Calculated properties

amorphous SiO2 on monolayer MoS2, O atom (bonded to 3 Si at 1.76 to 1.78 Å; 5.0 Å from the defect's centre; 5.9 Å into the amorphous SiO2 from the interface) at an O vacancy (charge +2; 2.7 Å into the amorphous SiO2 from the interface) in a stack by HSE06 on HSE06+D3(BJ) geometries (remark: one small model of the interface; atoms move off their sites; not converged with the cell's size) -> ground-state IAO charge of O -0.84 e
SiO2 on (001) silicon, added O atom (bonded to 2 Si at 1.64 to 1.65 Å with an angle of 136°; 0.7 Å into the Si from the interface) at a Si dangling bond (backed by three Si, a model of the Pb1 centre) with added O (charge 0; spin moment 1 μB; 0.6 Å into the Si from the interface) in a stack by HSE06 (remark: one small model of the interface; the defect has rebonded away from its first site) -> ground-state IAO charge of O -0.88 e
Hf0.5Zr0.5O2/SiO2 on Si(001), O atom (bonded to 1 H at 0.98 Å, 1 Zr at 2.25 Å and 2 Hf at 2.27 Å; bonded to the added H; 4.4 Å into the amorphous Hf0.5Zr0.5O2 from the SiO2/Hf0.5Zr0.5O2 interface nearest the channel's upper face) at interstitial H (charge +1; 4.9 Å into the amorphous Hf0.5Zr0.5O2 from the SiO2/Hf0.5Zr0.5O2 interface nearest the channel's upper face) in a stack by HSE06 (remark: one small model of the interface) -> ground-state IAO charge of O -0.77 e
HfO2/SiO2/Si(001), O atom (bonded to 1 Si at 1.62 Å and 1 Al at 1.70 Å with an angle of 136°; bonded to the added Al; at the Si/SiO2 interface at the channel's upper face) at a Si dangling bond (backed by two Si and one O) with Al in place of the Si (charge 0; 0.7 Å into the Si from the Si/SiO2 interface at the channel's upper face) in a stack by HSE06 (remark: one small model of the interface) -> ground-state IAO charge of O -0.92 e
overlayer of Al2O3 on (001)-oriented GaSb terminated by gallium atoms, O atom (bonded to 3 Al at 1.77 to 1.93 Å; 4.6 Å into the amorphous Al2O3 from the interface) in a stack by HSE06 (remark: one small model of the interface) -> ground-state IAO charge of O -0.90 e
SiO2 on relaxed Si0.75Ge0.25(001), O atom (bonded to 2 Si at 1.62 to 1.68 Å with an angle of 116°; 3.0 Å from the defect's centre; 0.4 Å into the amorphous SiO2 from the interface) at a Ge dangling bond (backed by two Si and one Ge) (charge 0; spin moment 1 μB; 1.4 Å into the Si0.75Ge0.25 from the interface) in a stack by HSE06 (remark: one small model of the interface; the alloy is an ordered stand-in) -> ground-state IAO charge of O -0.90 e
a-Al2O3 on a-In3GaZn2O8, O atom (bonded to 2 Al at 1.74 to 1.78 Å with an angle of 121°; 2.4 Å from the defect's centre; 0.4 Å into the amorphous In3GaZn2O8 from the interface) at C on O's site with added H (charge +5; 0.7 Å into the amorphous In3GaZn2O8 from the interface) in a stack by HSE06 (remark: one small model of the interface; includes a wider rearrangement of the stack; an unsure alignment; atoms move off their sites) -> ground-state IAO charge of O -0.93 e
Al2O3 on (001) silicon, O atom (bonded to 3 Al at 1.77 to 1.94 Å; 5.1 Å from the defect's centre; 2.7 Å into the amorphous Al2O3 from the interface) at an O vacancy (charge 0; 4.3 Å into the amorphous Al2O3 from the interface) in a stack by HSE06 (remark: one small model of the interface) -> ground-state IAO charge of O -0.90 e